Computed values

| Compound | Space group | System | Theory | Result |
|---|---|---|---|---|
| lanthanum yttrium sulfide (LaYS₃) | No. 156 | (112̄0) face, 4.5 Å thick film | MACE-MPA-0 (machine-learned potential) | specific surface energy 0.49 J/m2 |
| intermetallic RuCoAl₂ | No. 166 | - | r2SCAN | formation energy -0.66 eV/atom |